{"compound": "cubic SiC (carborundum)", "space_group": "F-43m", "system": "interstitial hydrogen atom at a (110)-oriented antiphase boundary, translated along the interface relative to the ideal geometry, total charge +1", "method": "r2SCAN", "nearest-neighbor distance of H at the most stable fault site [angstrom]": 1.481, "H nearest-neighbour distance far from the fault plane [angstrom]": 1.11}
{"compound": "GaAs", "space_group": "F-43m", "system": "interstitial H at the Ga core of the 90° Shockley partial, Burgers vector 1/6⟨112⟩, line along ⟨110⟩, glide plane (111), core structure: glide set, with the double-period reconstruction, one defect per 16.0 Å of line", "method": "r2SCAN", "d_min(H–X) in bulk, X = any neighboring atom, charge state +1 [angstrom]": 1.54, "Löwdin partial charge of H in the bulk for the +1 charge state [e]": -0.03}